Task: estimate the transition-state theory on rev-vdW-DF2//r2SCAN+rVV10 result for bis(ethylcyclopentadienyl)ruthenium adsorbed on a full inhibitor layer of benzoic acid (bound by PhCOOH + OH* → C7H5O2* + H2O; 0.7 per nm²) on methylated a-SiO2 representing SiOCH, with surface densities of 2.8 nm⁻² for Si-CH3 and 1.4 nm⁻² for OH (1.45 nm² surface unit cell, gas-phase pressure of 10 Pa) (remark: not checked against measurements; one patch of a glass that a learned potential made; the slab may have a lower form; with estimated vibrations).
Answer: log10 of the equilibrium fractional coverage of the molecular (non-dissociated) precursor state at 250 °C, ignoring its reactions -8.0

Q: What does LDA give for α-PbO2-structured TiO2 with 2 Dy replacing Ti and 1 vacant O site for every 16 formula units (lowest in energy of the arrangements tried, cell shape and volume relaxed) (remark: the same calculation in r2SCAN+rVV10 missed its lab check; the rutile cell is partly reconstructed; the rutile cell can't hold a distortion that may lower it; the α-PbO2-type cell is partly reconstructed; these methods wrongly put other TiO2 phases below rutile; the α-PbO2-type cell's phonons weren't tested)?
A: The energy relative to rutile is -66.0 meV per formula unit.

Task: estimate the rev-vdW-DF2//r2SCAN+rVV10 result for tetrahydrofuran adsorbed on hydroxylated α-Al2O3(0001), with 15.3 bridging OH per nm² (coverage 0.73 per nm², intact) (remark: not checked against measurements).
Answer: adsorbate binding energy Eb (more negative = stronger binding) -0.64 eV

Task: estimate the transition-state theory on ωB97M-V//r2SCAN+rVV10 result for the reaction GaCl3(g) + H* → GaCl2* + HCl(g) (exchange with a surface group; the two bonds swap partners) at a surface Ge atom next to Ge on H-passivated Si(001)-(2×1) (surface cell area 2.36 nm²) (remark: not checked against measurements).
Answer: log10(rate/s⁻¹) per free site from the gas at 1 Torr, 400 °C -2.8, log10(rate/s⁻¹) per free site from the gas at 1 Torr, 600 °C -1.6, log10(rate/s⁻¹) per free site from the gas at 1 Torr, 800 °C -0.7, log10(rate/s⁻¹) per free site from the gas at 1 Torr, 1000 °C -0.2, log10 of the rate coefficient in s⁻¹ for crossing the barrier out of the adsorbed state at 400 °C 3.5 and log10 of the rate coefficient in s⁻¹ for crossing the barrier out of the adsorbed state at 600 °C 5.7